| crystal | system | method | remark | result |
|---|---|---|---|---|
| GaSb | vacancy on the Sb sublattice, spin-polarized, total moment 1 μB at charge state 0 and 0 μB at charge state -1 | r2SCAN meta-GGA | one charge is never the lowest (negative U); the same atoms are lower as another defect; one vibration describes it poorly; from an extrapolated curve; such barriers missed their lab check, and real ones can be far lower | Marcus activation energy for electron capture by the defect in charge state 0 0.01 eV; ΔEb for hole capture, q = -1 (classical, from potential energy curves along the configuration coordinate) 0.05 eV; nonradiative hole capture barrier in the Marcus approximation, charge state -1 before capture 0.02 eV |
| Ti(NMe2)4 adsorbed on bare Pt(111) | coverage 0.94 per nm², intact | r2SCAN+rVV10 | this method missed its lab check; the program warned about an electronic state | Ead (negative values indicate attraction to the surface) -3.57 eV |